ferroelectric orthorhombic HfO2, Si-on-Hf substitution (Si(Hf)), charge +1, spin 1/2, about C1 symmetry, nucleus: Hf with 7 O at 2.00 to 2.72 Å, 2.72 Å from the atom with the most spin by DD-PBE0 on HSE06 geometries (remark: the electron may be partly the host's own; the isotropic part lacks core polarization) → isotropic ¹⁷⁷Hf hyperfine coupling a -4.89 MHz, axial ¹⁷⁷Hf hyperfine coupling b (A∥ = a + 2b) 0.21 MHz